First-principles data

Formula  Case  Method  Remark  Result
methyl-terminated amorphous SiO2 with residual OH (2.8 Si-CH3 and 1.4 OH per nm²), a model of SiOCH  triethylaluminium adsorbed, cell footprint 1.45 nm²  transition-state theory on rev-vdW-DF2//r²SCAN+rVV10  not checked against measurements; one patch of a glass that a learned potential made; the slab may have a lower form  activation energy of non-dissociative desorption at 250 °C (Arrhenius) 0.86 eV; log10 k_des (k_des in s⁻¹) for desorption of the intact molecule at 150 °C 9.0; log10 k_des (k_des in s⁻¹) for desorption of the intact molecule at 250 °C 11.0; log10 k_des (k_des in s⁻¹) for desorption of the intact molecule at 350 °C 12.3
wurtzite AlN co-doped with Li (4.17% of cation sites) and P (4.17% of cation sites)  zero pressure, one Al44Li2P2N48 SQS  HSE  -  static dielectric tensor component ε11 = ε22 at constant strain (3 ∥ c) 8.01; static relative permittivity εr along c at constant strain 9.59